Calculated properties

Cu2SrO3 in #59, N substituting for O (6-fold site), 16.7% N substitution | GGA-PBEsol | average DOS within approximately ±0.4 eV of the Fermi level: 0.387 states/eV per atom
HfVN2 in P-6m2, neutral V vacancy, 32-atom cell | r²SCAN | average outward breathing displacement of the defect's nearest neighbours: 0.203 Å | largest host-atom relaxation distance: 0.306 Å
In4PAs3 in #160, neutral In vacancy (site 4 of 4), 32-atom supercell, elemental reference states | AM05 (remark: doubtful: it includes the strain energy of another functional's geometry) | formation enthalpy: 3.29 eV
scandium aluminate (ScAlO3) in #155 | HSEsol | calculated electronic band gap: 6.29 eV
SnGeSeS, sheet | rev-vdW-DF2 | average distance from each atom to its closest neighbor: 2.562 Å | distance between the outermost atomic planes: 8.477 Å | lattice parameter along the a axis: 3.928 Å | cell parameter along the b axis: 4.483 Å | average distance from Se to its 3 nearest neighbors: 2.711 Å | average distance from S to its 3 nearest neighbors: 2.561 Å
Mo2WGe4Si2(001) in #12, film thickness 18.7 Å | GGA-PBEsol | average distance from each atom to its closest neighbor: 2.601 Å | slab thickness d between the centres of the outermost atoms: 16.83 Å | shortest interatomic distance: 2.494 Å
TaC in F-43m, B substituting for C, 1 in 16 | PET-MAD-S 1.6 (machine-learned potential) | substitution energy: 1.24 eV
ZrSSe in P3m1, sheet, 5 layers | PBE+D3(BJ) (remark: doubtful) | E_vac − E_CBM: 5.34 eV
sodium tantalate (NaTaO3) in #161 | SevenNet-l3i5+D3(BJ) (machine-learned potential) (remark: doubtful: the cell is unstable against strain in DFT) | single-crystal elastic constant C44: 22.53 GPa | VRH Poisson's ratio: 0.344 | longitudinal sound velocity vl (polycrystalline): 5.388 km/s | transverse sound velocity vt of the polycrystalline aggregate: 2.630 km/s | Debye temperature from elastic constants: 384.6 K
BaSr in Cmmm, (010) surface, 10.1 Å film | revPBE+D3(BJ) (remark: doubtful: it includes the strain energy of another functional's geometry) | surface formation energy: 0.46 J/m^2
Zr3Te2S in R32, (10-10) surface, 5.5 Å film | GGA-PBEsol | workfunction: 3.98 eV
InGaAsSb in #160 | PET-MAD-S 1.6+D3(BJ) (machine-learned potential) | average volume per atom: 28.2 A^3/atom
LiNaS2(010) in #12, film thickness 4.6 Å | PET-OMat-S (machine-learned potential) | surface formation energy: 0.33 J/m^2
Si3CGe2 in P3m1 | GGA-PBEsol | average volume per atom: 17.4 A^3/atom
PbCsBrCl2 perovskite in #123 | MACE-MPA-0 (machine-learned potential) | bulk modulus: 21 GPa
WMoO6 in #38 | GGA-PBEsol | average distance from Mo to its 6 nearest neighbors: 1.931 Å
NiCuAl2 in P4/mmm, (110) surface, 4.1 Å film | GGA-PBEsol | surface formation energy: 1.51 J/m^2
RbCd3HgAs3 in Pmm2 | GGA-PBE | formation energy per atom: -0.17 eV per atom
TiZnAs2S8 in #5 | r2SCAN+D3(BJ) | average volume per atom: 22.3 A^3/atom
lanthanum aluminum germanide (LaAlGe) in #109 | GGA-PBE (remark: doubtful) | average DOS within approximately ±0.2 eV of the Fermi level: 0.234 states/eV per atom
GeSiO4(010) in #9, film thickness 4.4 Å | GGA-PBE | average distance from each atom to its closest neighbor: 1.661 Å | slab thickness d between the centres of the outermost atoms: 2.338 Å | shortest interatomic distance: 1.611 Å
indium antimonide (InSb), (110) facet, film thickness 13.9 Å | HSE | ionization potential (IP): 4.89 eV [measured: ionisation energy 4.84 eV (single crystal, (110) face, 1x1 surface)]
CuMnAl2(110) in #123, film thickness 7.9 Å | GGA-PBEsol | workfunction: 4.66 eV
VBiC2 in #156, sheet, layer count 2 | vdW-DF-C09 (remark: doubtful) | cleaving energy: 0.51 J/m^2